Calculated properties

| formula | space group | case | method | remark | result |
|---|---|---|---|---|---|
| amorphous silicon oxycarbide with 9% C and no H (modelled as Si42C10O64) | - | one NH3 molecule | transition-state theory on rev-vdW-DF2 on r²SCAN+rVV10 geometries | not checked against measurements; the glass is a bond-switching model; for the intact gas, which may also react with the glass; uncertain by an order of magnitude or more; a real film may be far more permeable; in some cells a lower path may be missing | 5-cell median of log₁₀ permeability at 200 °C in the dilute limit, with permeability in mol·m/(m²·s·Pa) -20.7; 5-cell median of log₁₀ permeability at 400 °C in the dilute limit, with permeability in mol·m/(m²·s·Pa) -19.0; 5-cell median of log₁₀ permeability at 900 °C in the dilute limit, with permeability in mol·m/(m²·s·Pa) -17.1 |
| gaseous Te(OMe)2⁻ | - | doublet, anion of: dimethoxotellurium | ωB97X-D3(BJ) | - | Hirshfeld charge on Te -0.06 e; partial charge on each coordinated methoxy group in the Hirshfeld scheme -0.47 e; Hirshfeld spin on Te 0.77; Hirshfeld spin population of each OMe group 0.11 |
| F-adsorbed Ru(0001) (θ = 7.9 F/nm², initially adsorbate-free surface) | - | surface area of 0.76 nm² per cell | RPBE//r²SCAN+rVV10 | r2SCAN+rVV10 missed its lab check on level shifts | Φ 6.44 eV; Δφ vs. the unmodified surface 1.65 eV |
| pristine Co(0001) | - | ordered monolayer of the amine C18H39N (R-NH2 → RNH2*, R = octadecyl), 4.76 molecules/nm², 1 per cell | rev-vdW-DF2 | this kind of calculation missed its lab check; such tilts were far too large | tail-group tilt (from surface normal) 35 ° |
| formation of SiH3(NH2) and SiCl(NH2)3 from HCl and Si(NH2)3(NHSiH3) in aqueous solution | - | non-ionized species at 1 mol·L⁻¹ in pure water, solvent not modeled explicitly | ωB97M-V/SMD//B3LYP-D4 | checked against only a few measurements | Gibbs free energy of reaction at 25 °C -45.1 kJ mol⁻¹; electronic energy difference ΔEel (products minus reactants) -38.0 kJ mol⁻¹ |
| InGaZnO4 (amorphous) | - | O atom (of a hydroxyl; neighbours In at 2.15 Å (which has 6 O), In at 2.25 Å (6 O), In at 2.51 Å (6 O); H at 0.991 Å; 0.99 Å from the defect) at interstitial H (charge +1; as a hydroxyl; nearest metals In at 2.5 Å, In at 2.7 Å, Ga at 2.7 Å, Ga at 2.9 Å and In at 3.1 Å) | r²SCAN with half a core hole | such values missed their lab check; a learned potential made the glass | O K-edge XANES onset shift (same atom, with defect minus without) 2.29 eV; shift of the intensity-weighted mean energy of the O K-edge absorption vs. the same atom with the defect absent 1.59 eV |
| rutile GeO2 | No. 136 | N_O defect, q = -1, without phonon-carrier scattering, orientational average | PBEsol (partly with r²SCAN force constants) + T-matrix and Boltzmann transport | the same calculation in r2SCAN missed its lab check on dopants that give free carriers; the defect's scattering is probably a little low | lattice contribution to the thermal conductivity at 300 K with 1 × 10¹⁷ defects per cm³ 44.9 W/(m·K); 300 K lattice thermal conductivity at a defect density of 1E18 cm-3 44.9 W/(m·K); 300 K lattice thermal conductivity at a defect density of 1E19 cm-3 44.7 W/(m·K); κph (T = 300 K, N_def = 1 × 10²⁰ cm⁻³) 43.0 W/(m·K); κ_lat(300 K) at a defect concentration of 1×10²¹ cm⁻³ 33.8 W/(m·K) |
| TiN(001)–amorphous HfO2–TiN(001) junction with O added at an areal density of 5.2 nm⁻² | - | Hf atom (bonded to 6 O at 2.06 to 2.33 Å and 1 N at 2.44 Å; 3.4 Å from the defect's centre; 3.4 Å into the amorphous HfO2 from the electrode's outer plane) at C on O's site (in the electrode's outer plane) in a stack | r²SCAN ΔSCF | atoms' shifts narrowly missed their lab check; one small model of the interface; the stack has a lower, rebuilt form; includes a wider rearrangement of the stack; atoms move off their sites; the shift's zero is unsure by a few tenths of an eV; the frozen core made Hf's shifts 21% too large in test molecules | Hf 4f binding energy shift with respect to the average in defect-free amorphous HfO2 at 3–5.5 Å from the metal 0.51 eV |
| Cu_4 on clean AlN(10-10) | - | lowest-energy 3D or upright configuration | r²SCAN+rVV10 | - | min. d(Cu–Cu), intracluster 2.30 angstrom; d_min(N_surf) 1.87 angstrom; Q_Bader of the cluster -0.22 e; cluster-projected net spin moment, Hirshfeld scheme 0.0 μB; binding energy of the cluster to the surface, relative to the free cluster in the same frozen geometry (positive if bound) 5.87 eV |
| bare Cu(111) surface | - | reaction HfCp(NMe2)3 → Hf(C5H5)(NMe2)2* + NMe2* (HfCp(NMe2)3 = (cyclopentadienyl)tris(dimethylamido)hafnium) at a full inhibitor layer of benzotriazole (bound by benzotriazole → C6H4N3* + ½ H2; 4.7 per nm²), A = 1.48 nm² per cell | rev-vdW-DF2//r²SCAN+rVV10 | not checked against measurements; a surface atom is drawn up, over an unknown barrier; from a constrained structure, not a true saddle | apparent activation energy relative to the separated reactants 3.03 eV; energy barrier with respect to the adsorbed state 3.59 eV; ΔETS, inhibited minus uninhibited surface, each at its best site 3.23 eV |
| atomic H adsorbate/Mo(110) system | - | - | r²SCAN+rVV10//rev-vdW-DF2 | the same calculation in rev-vdW-DF2 missed its lab check | formation energy E_f with respect to gaseous H2 -0.81 eV |
| bixbyite In2O3 | No. 206 | Mo_In defect, 24d site, 6-fold O coordination, mean distance 2.19 Å | r²SCAN with HSE06 band edges | a lower state may be missing; such peaks were too low in GaN | free-to-bound emission peak (radiative hole capture, initial q = +2) 1.01 eV |
| RuCp2 adsorbed on hydroxylated monoclinic HfO2(001), with 7.6 bridging OH per nm² | - | molecular adsorbate, areal density 0.95 nm⁻² | RPA@PBEsol//r²SCAN+rVV10 | not checked against measurements | adsorption energy (negative if bound) -0.52 eV |
| CH2NH2* → CHNH2* + H* on the Si-terminated TaSi2(10-12) surface | - | - | harmonic transition-state theory on optB88-vdW//rev-vdW-DF2 | the same calculation in rev-vdW-DF2 missed its lab check on barriers | base-10 logarithm of the forward reaction rate constant in s⁻¹ at 200 °C 0.2; base-10 logarithm of the forward reaction rate constant in s⁻¹ at 300 °C 2.5; base-10 logarithm of the forward reaction rate constant in s⁻¹ at 400 °C 4.0 |
| bare α-Al2O3(0001) | - | C atom (in C2F3O2; bonded to 3 F and C) of reacted CF3COOH (split into C2F3O2 (on Al) and H (on O)), coverage 0.73 per nm² | HSE06 ΔSCF on r²SCAN+rVV10 geometries | not checked against measurements; other products may be lower; less sure, as electrons probably drifted into a level that the hole pulls down | ΔEB(C 1s) relative to C coordinated by 3 F and one C in CF3COOH gas -1.01 eV |
| low quartz (SiO2) | - | Br_O defect, total magnetization (μB): 0 for q = +1, 1 for q = 0 | HSE | - | charge-state transition level (+/0) referenced to the VBM 5.53 eV; charge-state transition level (+/0) under the CBM 2.29 eV |